Within PET-OMat-S (machine-learned potential), a Ru_Ni center in β-NiAl (1 in 16) is found to have a substitution energy E_sub of 0.04 eV.

Within SevenNet-l3i5 (machine-learned potential), a S_O center in SrBi2O6 (P-31m, no. 162) (1 in 18) is found to have a substitution energy E_sub of 1.76 eV.